First-principles data

Crystal & Space group & System & Theory & Remark & Result \\
\hline
HfN & Fm$\bar{3}$m, No. 225 & randomly distributed Al_Hf substitutional defects, Hf-site fraction 24%, overall site fraction 12.0/100 & DFT (PBEsol) & - & typical nearest-neighbour Al–Al separation 3.01 Å; typical separation of Al from its nearest Hf neighbour 3.08 Å; typical separation of Al from its nearest N neighbour 2.05 Å; typical nearest-neighbour Hf–Hf separation 3.09 Å; typical separation of Hf from its nearest N neighbour 2.20 Å; typical nearest-neighbour N–N separation 2.91 Å \\
amorphous Rh80Al20 & - & melt-quenched & DFT (PBEsol) & one sample is partly crystalline; a learned potential made the glass & typical distance from each Al atom to its closest Al neighbor 3.08 Å; typical Al-to-nearest-Rh distance 2.45 Å; typical distance from each Rh atom to its closest Rh neighbor 2.56 Å \\
IrAl & Pm$\bar{3}$m, No. 221 & random vacancies on the Al sublattice, Al-site fraction 24%, overall site fraction 11.8/100 & DFT (PBEsol) & - & typical nearest-neighbour Al–Al separation 2.87 Å; typical separation of Al from its nearest Ir neighbour 2.51 Å; typical nearest-neighbour Ir–Ir separation 2.83 Å \\
RuAl & Pm$\bar{3}$m, No. 221 & anti-site disordering, long-range order parameter S = 0.91, with 1 fully ordered and 0 fully disordered & DFT (PBEsol) & - & typical nearest-neighbour Al–Al separation 2.88 Å; typical separation of Al from its nearest Ru neighbour 2.56 Å; typical nearest-neighbour Ru–Ru separation 2.94 Å \\